DFT results

Within r²SCAN+rVV10//rev-vdW-DF2, an N,N'-dimethylacetamidinate (Me-amd) adlayer on Co/Si-terminated CoSi(100) (1.56 nm² cell, Me-amd: N,N'-dimethylacetamidinate) (remark: not checked against measurements; at best metastable in rev-vdW-DF2; a forced packing, past saturation; the slab's lower magnetic state isn't used) is found to have a mean energy of formation per adspecies at a surface density of 4.5 nm⁻², relative to CH<sub>4</sub>(g), NH<sub>3</sub>(g) and H<sub>2</sub>(g) of 4.14 eV. the gas-phase reaction GeH3(NEtMe) → GeH2 + HNEtMe was studied in transition-state theory on ωB97M-V//PBE0-D3(BJ) (remark: not checked against measurements), where its log10 of the high-pressure-limit rate constant in s⁻¹ at 200 °C equals -10.8, its log10 of the high-pressure-limit rate constant in s⁻¹ at 300 °C equals -6.6 and its log10 of the high-pressure-limit rate constant in s⁻¹ at 400 °C equals -3.6. Within r²SCAN+rVV10, Pca2₁ ZrO<sub>2</sub> with 6.25% Mn on cation sites, compensated by vacancies on 3.12% of O sites (no applied stress, one SQS realization with cell contents Zr<sub>30</sub>Mn<sub>2</sub>O<sub>62</sub>) is found to have a crystallographic density of 5.867 g/cc and an effective phonon frequency of the polar modes of 301 cm^-1. The removal of one surface atom as SiCl4(g) on rearranged form of bare C54-TiSi2(001), after adsorbing 15.3 Cl per nm² (1.57 nm² surface cell) was studied in RPBE//r²SCAN+rVV10 (remark: not checked against measurements; a rebuilt layer, which a real surface needn't reach; an upper bound), where its removal energy at the easiest site found, with any ligands taken from the surface equals -0.68 eV. Interstitial O in zinc-blende InP (F-43m) (neutral) was studied in HSE06 (partly with r²SCAN force constants) + T-matrix (remark: not checked against measurements; rough, as an atom is too loosely held to be harmonic), where its resonance frequency for phonon scattering equals 0.97 THz. Within ωB97M-V//r²SCAN+rVV10 with a CCSD(T) cluster correction, the reaction Cl* + H* → HCl(g) (recombinative desorption; both atoms leave one Si atom) with both atoms from the first of two neighbouring top atoms that aren't dimerised (SiH-Cl and SiH-H) on otherwise H-covered Si(001)-2×1, strained by −1.5% in its plane (2.29 nm² cell) (remark: not checked against measurements) is found to have a reaction energy to the separated products of 2.51 eV, a reaction energy, final state = products on the surface before desorption of 2.31 eV and an E<sub>des</sub> of the gaseous product of 0.20 eV. A C atom (in CHO2; bonded to H and 2 O) of reacted HCOOH (split into CHO2 (on Hf) and H (on O)) on hydroxylated monoclinic HfO2(-111), with 2.3 terminal OH, 2.3 bridging OH and 2.3 H2O per nm² (coverage 0.76 per nm²) was studied in PBEsol ΔSCF on r²SCAN+rVV10 geometries (remark: not checked against measurements; other products may be lower; less sure, as electrons probably drifted into a level that the hole pulls down), where its C 1s XPS chemical shift with respect to C bound to H and 2 O in gas-phase HCOOH equals -2.25 eV. Within DFT (r2SCAN), Cl substituting for Si at the coincidence interface of tetragonal MoSi2(110) with β-Si3N4(0001) (0.53 nm² of interface per solute atom, surface cell ratio 3:1, relative rotation 29.9°, residual Si<sub>3</sub>N<sub>4</sub> strain 3.1% / 2.8%) (remark: not checked against measurements; an idealized interface, with no sites tried inside the Si3N4) is found to have a lowest segregation energy, referenced to a substitutional site in bulk MoSi<sub>2</sub> (negative values favour segregation) of -3.39 eV. Within dielectric-dependent range-separated hybrid r²SCAN, Zn on Sn's site in free-standing monolayer SnS (puckered) (remark: depends on the cell's size; one charge is never the lowest in HSE06 (negative U); an unsure charge correction; such values missed their lab check) is found to have a double donor level (2+/1+) above E<sub>v</sub> of 0.64 eV, a double donor level (2+/1+) below E<sub>c</sub> of 2.45 eV and a vacuum-aligned ε(+2/+1) of -5.04 eV. Al_Ca-V_Ca pair in Al<sub>4</sub>Ca (I4/mmm) was studied in DFT (PBEsol) (remark: the same calculation in r2SCAN missed its lab check on diffusion in compounds; a lower path may exist), where its E<sub>m</sub> in the basal plane equals 1.92 eV and its Q⊥c (formation plus migration), stoichiometric crystal at 300 °C equals 2.93 eV. An interstitial Li atom in paratellurite (TeO<sub>2</sub>) was studied in DFT (r2SCAN), where its QTAIM charge of the Li atom with the defect in the +1 charge state equals 0.89 e. Within r²SCAN-D4//ωB97X-D3(BJ), gaseous RhBr2 (name: rhodium dibromide) (remark: the doublet is spin-contaminated, so the true gap may differ much) is found to have an electronic energy of the S = 1/2 state relative to the S = 3/2 state of 0.26 eV.